Simulation summary

hexagonal Tl₃OAt (P6₃/mmc, no. 194), neutral hydrogen interstitial (Hᵢ), 30-atom supercell by DFT (r2SCAN) => total spin moment m_s of the cell 1 Bohr magnetons
SrRhO6I (P312), neutral F interstitial, 27-atom cell by r²SCAN+rVV10 => total spin moment m_s of the cell 1 Bohr magnetons, largest on-site spin moment 0.199 Bohr magnetons
trigonal In₂Ga₄PAs₅ (P3m1, no. 156), lead-for-indium substitution (Pb_In) (next to 1 As and 3 P), 1 of 8 replaced by DFT (PBEsol) (remark: doubtful) => total spin moment m_s of the cell 0.333 Bohr magnetons, largest on-site spin moment 0.036 Bohr magnetons
orthorhombic Al₁₀Ge₂O₁₉ (Cmc2₁, no. 36), nitrogen-for-oxygen substitution (N_O) (site 15 of 15), 1 of 38 replaced by SCAN+rVV10 => total spin moment m_s of the cell 1 Bohr magnetons, largest on-site spin moment 0.576 Bohr magnetons
trigonal ordered Ga₀.₁₂₅Al₀.₈₇₅P (P3m1, no. 156), neutral aluminum on the phosphorus site (Al_P) (site 3 of 8), 48-atom supercell by r²SCAN+D3(BJ)-ATM => total spin moment m_s of the cell 2 Bohr magnetons, largest on-site spin moment 0.324 Bohr magnetons
RbAmCO5 (P63/mmc), neutral O vacancy (4-fold site), 48-atom cell by DFT (PBEsol) => total spin moment m_s of the cell 26 Bohr magnetons
trigonal Ga₃PAs₂ (P3m1, no. 156), neutral arsenic monovacancy (V_As) (site 1 of 4), 36-atom supercell by r²SCAN+D3(BJ) (remark: doubtful) => total spin moment m_s of the cell 0.960 Bohr magnetons, largest on-site spin moment 0.099 Bohr magnetons
2H-BaNiO₃ (P6₃/mmc, no. 194), molybdenum-for-nickel substitution (Mo_Ni), doped with 25% molybdenum by r²SCAN+rVV10 => total spin moment m_s of the cell 2 Bohr magnetons, largest on-site spin moment 1.522 Bohr magnetons
monoclinic Rb₂FeI₄ (P2₁, no. 4), neutral rubidium monovacancy (V_Rb) (7-fold site), 28-atom supercell by r²SCAN+rVV10 => total spin moment m_s of the cell 17 Bohr magnetons, largest on-site spin moment 3.667 Bohr magnetons
cubic Cs₂MnCl₆ (Fm-3m, no. 225), neutral cesium monovacancy (V_Cs), 36-atom supercell by DFT (PBEsol) => total spin moment m_s of the cell 13 Bohr magnetons, largest on-site spin moment 2.753 Bohr magnetons
monoclinic YVO₄ (C2/c, no. 15), niobium-for-yttrium substitution (Nb_Y), 1 of 4 replaced by DFT (r2SCAN) => total spin moment m_s of the cell 2 Bohr magnetons, largest on-site spin moment 0.885 Bohr magnetons
rhombohedral Ba₄HfO₆ (R-3c, no. 167), lanthanum-for-barium substitution (La_Ba) (6-fold site), 1 of 16 replaced by hybrid DFT (HSE06) (remark: doubtful) => total spin moment m_s of the cell 1 Bohr magnetons
monoclinic Li₂MnF₅ (C2/c, no. 15), neutral fluorine monovacancy (V_F) (next to 2 Li and 2 Mn), 32-atom supercell by r²SCAN+rVV10 (remark: doubtful) => total spin moment m_s of the cell 0.386 Bohr magnetons, largest on-site spin moment 3.966 Bohr magnetons
cubic NaBaIrH₆ (F-43m, no. 216), neutral sodium on the iridium site (Na_Ir), 72-atom supercell by DFT (r2SCAN) => total spin moment m_s of the cell 2 Bohr magnetons, largest on-site spin moment 0.128 Bohr magnetons
rutile GeO₂ (P4₂/mnm, no. 136), gold-for-germanium substitution (Au_Ge), 1 of 8 replaced by DFT (r2SCAN) (remark: doubtful) => total spin moment m_s of the cell 0.500 Bohr magnetons, largest on-site spin moment 0.219 Bohr magnetons
Mg4HfSnO8 (F-43m), neutral Mg vacancy, 28-atom cell by DFT (r2SCAN) => total spin moment m_s of the cell 2 Bohr magnetons, largest on-site spin moment 0.430 Bohr magnetons